Computed values

Within mBJ, Cr1 Mo2 W1 (F4̄3m) is found to have a calculated HOMO-LUMO gap of 0.000 eV.